| Compound | Symmetry | Case | Functional | Remark | Result |
|---|---|---|---|---|---|
| low-cristobalite SiO2(101) (single-silanol coverage: 4.9 nm⁻²) | - | band of the O-H stretch of OH bonded to Si (one mode per cell) at the reacting site before the step O-SiMe3* + Al2Me6 → O-Al2Me5* + SiMe4 (earlier: SiMe3(NMe2) binds at O-H and loses NMe2 as HNMe2), supercell cross-section 1.6 nm² | rev-vdW-DF2 | such values missed their lab check in r2SCAN+rVV10 | harmonic wavenumber 3641 cm-1 |
| amorphous InGaZnO4 with 6.9 OH per nm² | - | band of the Ga-O stretch of O bonded to Ga and Si (one mode per cell) at the reacting site before the step O-SiH2(NHtBu)* + H2O → O-SiH2(OH)* + tBuNH2 (earlier: SiH2(NHtBu)2 binds at O-H and loses NHtBu as tBuNH2), 1.2 nm² cell | r2SCAN+rVV10 | such values missed their lab check in r2SCAN+rVV10; one small patch, and a learned potential made the glass | harmonic wavenumber 534 cm-1 |
| H-passivated Si(100)-2×1 surface made up of H–Si–Si–H dimers | - | band of the C-C stretch of CH3 bonded to C (the 3rd highest in wavenumber of 3 such; 2 modes per cell) at the reacting site after the step Si-H* + Mo(NtBu)2(NMe2)2 → Si-Mo(NtBu)2(NMe2)* + HNMe2, supercell cross-section 1.2 nm² | DFT-PBEsol | the product may have lower forms | harmonic wavenumber (intensity-weighted mean) 805 cm-1 |
| hydroxyl-covered wurtzite-type ZnO(0001) with 5.6 bridged OH groups per nm² | - | band of the bend of OH bonded to Mo and Zn (mixed with the Mo-O stretch of OH bonded to Mo and Zn; the lower in wavenumber of 2 such; one mode per cell) at the reacting site after the step O-H* + MoO2Cl2 → O-MoO2Cl* + HCl, supercell cross-section 1.1 nm² | r2SCAN+rVV10 | such values missed their lab check in r2SCAN+rVV10; the slab has an unscreened polarization field; the product may have lower forms | harmonic wavenumber 516 cm-1 |
| W(110) with no preadsorbed species | - | band of the twist of CH2 bonded to C and Ru (mixed with the rock of CH2 bonded to C and Ru; 2 modes per cell) at the reacting site after the step Ru(dmbd)(CO)3 → Ru(dmbd)(CO)2* + CO* (dmbd = 2,3-dimethylbutadiene), supercell cross-section 1.1 nm² | rev-vdW-DF2 | such values missed their lab check in r2SCAN+rVV10; the product may have lower forms | harmonic wavenumber (intensity-weighted mean) 752 cm-1 |
| bare Ru(0001) | - | band of the wag of H bonded to Ru and Si (the higher in wavenumber of 2 such; one mode per cell) at the reacting site before the step Cl* + SiH3* → SiH3Cl (earlier: SiH3Cl dissociates at its bond to Cl), 1.0 nm² cell | DFT-PBEsol | such values missed their lab check in r2SCAN+rVV10 | harmonic wavenumber 421 cm-1 |
| aminated monoclinic HfO2(001) with 3.8 bridging NH2 and 3.8 bridging OH per square nanometre | - | band of the Hf-N stretch of NH bonded to three Hf (mixed with the antisymmetric Hf-O stretch of O bonded to three Hf; skeletal bend at Hf bonded to N and five O; the lower in wavenumber of 2 such; one mode per cell) at the reacting site after the step N-H* + HfCl4 → N-HfCl3* + HCl, supercell cross-section 1.1 nm² | rev-vdW-DF2 | such values missed their lab check in r2SCAN+rVV10; the product may have lower forms; less sure, as it couples to atoms that were held | harmonic wavenumber 547 cm-1 |
| GaN(10-10), with one NH2 on each top Ga and one H on each top N | - | band of the Ga-N stretch of NH2 bonded to Ga (one mode per cell) at the reacting site after the step N-H* + SiMe3(NMe2) → N-SiMe3* + HNMe2, 1.0 nm² cell | rev-vdW-DF2 | the product may have lower forms | harmonic wavenumber 569 cm-1 |
| bare rutile SnO2(110) | - | band of the antisymmetric Sn-O stretch of O bonded to Hf and three Sn (the lower in wavenumber of 2 such; one mode per cell) at the reacting site after the step HfCl4 → HfCl3* + Cl*, 1.3 nm² cell | DFT-PBEsol | such values missed their lab check in r2SCAN+rVV10; the product may have lower forms; less sure, as it couples to atoms that were held | harmonic wavenumber 492 cm-1 |
| β-Si3N4(0001) (NH2: 6.0 nm⁻², NH: 6.0 nm⁻²) | - | band of the twist of NH2 bonded to Hf and Si (mixed with the wag of NH2 bonded to Hf and Si; 2 modes per cell) at the reacting site before the step N-H* + N-HfCl3* → (N)2HfCl2* + HCl (earlier: HfCl4 binds at N-H and loses Cl as HCl), supercell cross-section 1.5 nm² | r2SCAN+rVV10 | such values missed their lab check in r2SCAN+rVV10 | harmonic wavenumber (intensity-weighted mean) 972 cm-1; harmonic wavenumber with D in place of H 743 cm-1 |
| bare Mo(110) | - | band of the antisymmetric Si-C stretch of CH3 bonded to Mo and Si (one mode per cell) at the reacting site before the step F* + SiMe3* → SiMe3F (earlier: SiMe3F dissociates at its bond to F), 1.1 nm² cell | r2SCAN+rVV10 | such values missed their lab check in r2SCAN+rVV10 | harmonic wavenumber 644 cm-1 |
| zinc-blende GaAs | F-43m | C on As's site next to Sn on Ga's site, charge 0, C3v symmetry, local vibrational mode: the highest of 2, 2-fold degenerate | DFT-r2SCAN | - | harmonic wavenumber 555 cm-1; harmonic wavenumber (64-site cell, one k-point) 562 cm-1; harmonic wavenumber (¹³C in place of ¹²C at the defect's C) 535 cm-1 |
| alpha-Al2O3 | R-3c | defect pair of a substitutional C impurity at the O site and a substitutional C impurity at the Al site, charge 0, C1 symmetry, local vibrational mode: the 2nd highest of 3 | PBEsol at r2SCAN's lattice | its lab check passed, but had no case like this | harmonic wavenumber 1088 cm-1 |
| 4H-SiC | - | defect pair of a substitutional Mg impurity at the Si site and a substitutional Ga impurity at the Si site, 4H polytype, charge -1, Cs symmetry, local vibrational mode: the highest of 3, mostly of atoms other than the defect's Mg, in a phonon gap | DFT-r2SCAN | its lab check passed, but had no case like this; the ground state's spin is unsure | harmonic wavenumber 705 cm-1; harmonic wavenumber (²⁶Mg in place of ²⁴Mg at the defect's Mg) 704 cm-1; harmonic wavenumber (¹³C in place of ¹²C at a C 2.05 Å from the defect's Mg) 691 cm-1 |
| Ir(111) with no preadsorbed species | - | band of the antisymmetric deformation of CH3 bonded to Al (2 modes per cell) at the reacting site before the step Cl* + AlMe2* → AlMe2Cl (earlier: AlMe2Cl monomer dissociates at its bond to Cl), supercell cross-section 1.0 nm² | rev-vdW-DF2 | such values missed their lab check in r2SCAN+rVV10 | harmonic wavenumber (intensity-weighted mean) 1389 cm-1 |
| cubic Y2O3 | - | defect pair of the O self-interstitial and a substitutional Al impurity at the Y site, charge -2, C1 symmetry, local vibrational mode: the highest of 5, shared by the defect's O and Al | PBEsol at r2SCAN's lattice | its lab check passed, but had no case like this | harmonic wavenumber 756 cm-1 |
| bare hexagonal La2O3(0001) | - | band of the antisymmetric La-O stretch of O bonded to three La and Si (2 modes per cell) at the reacting site after the step SiMe3(NMe2) → SiMe3* + NMe2*, 1.2 nm² cell | rev-vdW-DF2 | such values missed their lab check in r2SCAN+rVV10; the product may have lower forms; less sure, as it couples to atoms that were held | harmonic wavenumber (intensity-weighted mean) 336 cm-1 |